Computed values

Within rev-vdW-DF2, a Cl atom occupying a S lattice site in ordered W₀.₅Mo₀.₅S₀.₅Te₁.₅ (P3m1, No. 156) (ε_biaxial = +2.4%, strain plane (0001) in the ordered-cell basis, doping level 1/4) is found to have a unit cell dimension a of 3.523 Å, a lattice parameter c of 13.51 Å, an average distance from the impurity site to the 3 nearest atoms of 2.583 Å and a change in cell volume per atom of 0.432 %.